Calculated properties

HISS predicts that SnIn2S in I-42d has a volume per atom of 30.3 A^3/atom.
vdW-DF-cx predicts that Cr3Co6In2Ga in Immm has a density of electronic states g(E) within roughly 0.4 eV on either side of the Fermi level of 1.155 states/eV per atom, a spin polarization around the Fermi energy of 68.44 % and a largest local magnetic moment (spin contribution) of 1.887 μB.
PBEsol gives ZnCaRb2F6 in Fm-3m a lowest Γ-point phonon frequency excluding acoustic modes (imaginary reported as negative) of 58.65 cm^-1, a mean high-frequency relative permittivity of 2.346, a directionally averaged long-wavelength refractive index of 1.532 and a birefringence (n_e − n_o) of 0.000.
DD-r²SCANH gives beta-PtO2 in Pnnm (-3% uniaxial strain along [001]) a calculated minimum direct band gap of 1.644 eV.
rVV10 gives Mo4SnS3Se7 in P3m1 a volume per atom of 21.4 A^3/atom.
PET-OMAD-S (machine-learned potential) predicts that Mo2VNb in P4/mmm has a volume per atom of 15.2 A^3/atom.
PBEsol predicts that ordered AlP0.4As0.6 in I-4m2 (remark: doubtful) has an electron effective mass m* of 0.32 m_0.
HSE06 predicts that AlCuSi2O6 in R32 has a calculated electronic band gap of 3.07 eV.